Calculated properties

Formula	System	Method	Remark	Initial-state Zn 1s binding-energy shift (relative to its element's mean in the defect-free film) [eV]	Initial-state Zn 1s binding-energy shift (relative to the same atom without the defect) [eV]
non-crystalline Ga-Zn oxide of metal composition Ga:Zn = 1:5	Zn atom (bonded to 4 O; 2.29 Å from the defect) at interstitial H (charge -1; as a hydroxyl; nearest metals Zn at 2.3 Å, Zn at 2.3 Å, Zn at 2.4 Å, Zn at 2.6 Å and Zn at 2.9 Å)	r²SCAN	not checked against measurements; a learned potential made the glass; it may ionize in a larger cell; metals trap two of the electrons, and in HSE06 such forms are almost never as stable as charge +1; includes a lasting rearrangement of the glass; without the cell's charged background, about 0.2 eV higher per unit of positive charge; with the core hole its sign may differ	-0.19	0.14
a-InGaZnO (In:Ga:Zn = 5:1:6)	Zn atom (bonded to 3 O and 1 H; to 4 O without the defect; 1.98 Å from the defect) at an O vacancy holding two H (charge +2; as one H on metal and a hydroxyl; the missing O was bonded to 4 Zn; nearest metals Zn at 1.9 Å, Zn at 1.9 Å, Zn at 2.0 Å, Zn at 2.0 Å and Ga at 3.6 Å)	r²SCAN	not checked against measurements; a learned potential made the glass; without the cell's charged background, about 0.2 eV higher per unit of positive charge; with the core hole its sign may differ	1.21	0.79
amorphous In-Zn oxide (In:Zn = 1:1)	Zn atom (bonded to 4 O; 2.64 Å from the defect) at interstitial H (charge -1; as a hydroxyl; nearest metals Zn at 2.4 Å, Zn at 2.5 Å, Zn at 2.6 Å, Zn at 2.8 Å and In at 3.3 Å)	r²SCAN	not checked against measurements; a learned potential made the glass; it may ionize in a larger cell; metals trap two of the electrons, and in HSE06 such forms are almost never as stable as charge +1; without the cell's charged background, about 0.2 eV higher per unit of positive charge; with the core hole its sign may differ	0.20	0.15
a-InGaZnO (In:Ga:Zn = 1:1:2)	Zn atom (bonded to 3 O; to 4 O without the defect; 2.51 Å from the defect) at an O vacancy holding one H (charge -1; as H on metal; the missing O was bonded to 1 In and 3 Zn; nearest metals Zn at 1.7 Å, In at 1.8 Å, Zn at 2.2 Å, Zn at 2.5 Å and Zn at 3.5 Å)	r²SCAN	not checked against measurements; a learned potential made the glass; it may ionize in a larger cell; metals trap two of the electrons, and in HSE06 such forms are almost never as stable as charge +1; without the cell's charged background, about 0.2 eV higher per unit of positive charge; with the core hole its sign may differ	0.78	0.68
amorphous In-Ga-Zn oxide (In:Ga:Zn = 1:3:6)	Zn atom (bonded to 3 O; to 4 O without the defect; 2.71 Å from the defect) at an O vacancy holding one H (charge +1; as H on metal; the missing O was bonded to 4 Zn; nearest metals Zn at 1.8 Å, Zn at 2.1 Å, Zn at 2.7 Å, Zn at 2.8 Å and Ga at 3.5 Å)	r²SCAN	not checked against measurements; a learned potential made the glass; without the cell's charged background, about 0.2 eV higher per unit of positive charge; with the core hole its sign may differ	0.73	0.68
non-crystalline In-Zn oxide of metal composition In:Zn = 1:3	Zn atom (bonded to 4 O; 3.80 Å from the defect) at an O vacancy holding one H (charge -1; as H on metal; the missing O was bonded to 1 In and 3 Zn; nearest metals Zn at 1.5 Å, Zn at 1.9 Å, In at 2.2 Å, Zn at 2.7 Å and Zn at 2.9 Å)	r²SCAN	not checked against measurements; a learned potential made the glass; it may ionize in a larger cell; metals trap two of the electrons, and in HSE06 such forms are almost never as stable as charge +1; without the cell's charged background, about 0.2 eV higher per unit of positive charge; with the core hole its sign may differ	-0.13	0.03
non-crystalline Ga-Zn oxide of metal composition Ga:Zn = 1:1	Zn atom (neighbours O at 1.94, 1.95 and 2.13 Å; H at 1.64 Å; nearest metal Ga at 2.99 Å; 1.64 Å from the defect) at interstitial H (charge -1; as H on metal; nearest metals Zn at 1.6 Å, Zn at 1.6 Å, Ga at 2.7 Å, Ga at 3.0 Å and Ga at 3.4 Å)	r²SCAN	not checked against measurements; a learned potential made the glass; usually not the lowest form at this charge; includes a lasting rearrangement of the glass; without the cell's charged background, about 0.2 eV higher per unit of positive charge; with the core hole its sign may differ	0.51	0.38
amorphous InGaZnO₄ generated with a cooling rate of 270 K/ps	Zn atom (bonded to 4 O; 3.88 Å from the defect) at an O vacancy with one H 3.0 Å away (charge -1; as H on metal; the missing O was bonded to 1 In, 1 Ga and 1 Zn; the metals nearest to the vacant site are Zn at 1.6 Å, In at 2.0 Å, Ga at 2.5 Å, Zn at 3.1 Å and Zn at 3.5 Å)	r²SCAN	not checked against measurements; a learned potential made the glass; it may ionize in a larger cell; metals trap two of the electrons, and in HSE06 such forms are almost never as stable as charge +1; includes a lasting rearrangement of the glass; without the cell's charged background, about 0.2 eV higher per unit of positive charge; with the core hole its sign may differ	0.29	0.04
non-crystalline In-Zn oxide of metal composition In:Zn = 1:2	Zn atom (bonded to 4 O; 2.53 Å from the defect) at interstitial H (charge -1; as a hydroxyl; nearest metals In at 2.4 Å, Zn at 2.5 Å, Zn at 2.5 Å, In at 2.6 Å and Zn at 3.4 Å)	r²SCAN	not checked against measurements; a learned potential made the glass; it may ionize in a larger cell; metals trap two of the electrons, and in HSE06 such forms are almost never as stable as charge +1; without the cell's charged background, about 0.2 eV higher per unit of positive charge; with the core hole its sign may differ	0.57	0.20
a-InGaZnO (In:Ga:Zn = 5:1:3)	Zn atom (bonded to 5 O; 2.50 Å from the defect) at interstitial H (charge -1; as a hydroxyl; nearest metals In at 2.5 Å, In at 2.5 Å, Zn at 2.5 Å, In at 2.6 Å and In at 2.7 Å)	r²SCAN	not checked against measurements; a learned potential made the glass; it may ionize in a larger cell; metals trap two of the electrons, and in HSE06 such forms are almost never as stable as charge +1; includes a lasting rearrangement of the glass; without the cell's charged background, about 0.2 eV higher per unit of positive charge; with the core hole its sign may differ	0.02	0.01
non-crystalline In-Zn oxide of metal composition In:Zn = 1:5	Zn atom (bonded to 4 O; 3.23 Å from the defect) at an O vacancy holding one H (charge +1; as H on metal; the missing O was bonded to 4 Zn; nearest metals Zn at 1.9 Å, Zn at 1.9 Å, Zn at 2.1 Å, Zn at 2.6 Å and Zn at 3.2 Å)	r²SCAN	not checked against measurements; a learned potential made the glass; without the cell's charged background, about 0.2 eV higher per unit of positive charge; with the core hole its sign may differ	0.15	0.11
amorphous In-Ga-Zn oxide (In:Ga:Zn = 2:1:2)	Zn atom (bonded to 4 O; 3.85 Å from the defect) at interstitial H (charge -1; as a hydroxyl; nearest metals In at 2.6 Å, In at 2.6 Å, Zn at 2.8 Å, In at 2.9 Å and Zn at 3.1 Å)	r²SCAN	not checked against measurements; a learned potential made the glass; it may ionize in a larger cell; metals trap two of the electrons, and in HSE06 such forms are almost never as stable as charge +1; without the cell's charged background, about 0.2 eV higher per unit of positive charge; with the core hole its sign may differ	-0.11	-0.08